r2SCAN predicts that P substituting for N in VTi3C3N (space group R3m) (1 in 4) has a substitutional energy of 3.7 eV.